Ge3 O16 Si1 Sr8 (P1)
functional: HSE06
mixing energy relative to Sr2SiO4 and Sr2GeO4 in the P21/c structure: 2.692 meV per atom